Computed values

Calculations on Zr-alloyed BaTiO₃ perovskite with 6 Zr on the Ti sublattice per 8 formula units (one special quasirandom structure, stress-free) with DFT-LDA (remark: not checked against measurements) yield an energy relative to 0.25 perovskite BaTiO3 + 0.75 perovskite BaZrO3 of 39.1 meV per formula unit.